Within HSE06, the complex formed by tantalum replacing hafnium and lanthanum replacing zirconium in hafnium zirconate (HfZrO₄) (space group Pc, No. 7) (polar orthorhombic phase, Hf and Zr in alternate (001) planes, charge +1, spin 1/2, about C1 symmetry, nucleus: La with 8 O at 2.29 to 2.88 Å, part of the defect, 2.32 Å from the atom with the most spin) (remark: a lower, rearranged state exists) is found to have a net spin on the atom (in its Voronoi cell) of 0.031 electrons, a net s spin on the atom (in its PAW sphere) of 0.004 electrons, a net p spin on the atom (in its PAW sphere) of 0.018 electrons, a net d spin on the atom (in its PAW sphere) of 0.008 electrons and a net f spin on the atom (in its PAW sphere) of 0.004 electrons.
The complex formed by hydrogen in an interstitial position and indium replacing hafnium in monoclinic hafnium(IV) oxide (charge -1, spin 1/2, about C1 symmetry, nucleus: Hf with 7 O at 2.07 to 2.25 Å, 3.2 Å from the atom with the most spin) was studied in PBEsol on HSE06 geometries (remark: this charge is never the stable one), where its net spin on the atom (in its Voronoi cell) equals 0.139 electrons.
Within PBEsol on HSE06 geometries, the complex formed by oxygen in an interstitial position and a silicon-on-carbon antisite in 4H-carborundum (4H polytype, charge +1, spin 1/2, on the quasi-cubic site of C, about C1 symmetry, nucleus: Si with 3 C at 1.85 to 1.90 Å, 1 O at 1.96 Å and 1 Si at 2.28 Å, 2.28 Å from the atom with the most spin) (remark: this charge is never the stable one) is found to have a net spin on the atom (in its Voronoi cell) of 0.161 electrons.
The complex formed by substitutional gallium and substitutional gold in c-elemental silicon (charge 0, spin 1, about C3v symmetry, nucleus: Si with 3 Si at 2.34 to 2.37 Å and 1 Ga at 2.39 Å, 4.01 Å from the atom with the most spin, mean of 3 alike) was studied in PBEsol on HSE06 geometries (remark: the ground state is unsure), where its net spin on the atom (in its Voronoi cell) equals 0.030 electrons.